Calculated properties

With r²SCAN+U, we obtain for ScZrMoO6 in P4_2nm a Sc-site Vzz of 3.27 ×10²¹ V/m², a (Vxx − Vyy)/Vzz at the Sc site of 0.77, an absolute value of eQV_zz/h at the scandium nucleus of 17.4 MHz, a highest Sc NQR frequency of 3.49 MHz, a Zr-site Vzz of 9.15 ×10²¹ V/m² and a (Vxx − Vyy)/Vzz at the Zr site of 0.46.
Calculations on Sc2Zn2In in Cmmm with r²SCAN yield a Sc-site Vzz of -1.28 ×10²¹ V/m², a (Vxx − Vyy)/Vzz at the Sc site of 0.44, an absolute value of eQV_zz/h at the scandium nucleus of 6.83 MHz, a highest Sc NQR frequency of 1.43 MHz, a Zn-site Vzz of 5.16 ×10²¹ V/m² and a (Vxx − Vyy)/Vzz at the Zn site of 0.75.